r2SCAN predicts that a freestanding 1.17-nm-diameter nanowire oriented along the [100] direction of AlIr (Pm-3m) (24 atoms/cell, cell formula Al12Ir12) has a fraction of bulk bonds broken in the ideal cut (bond cutoff 3.11 Å) of 22 % and a ratio of undercoordinated to total atoms Nuc/N_tot for the ideal bulk truncation of 67 %.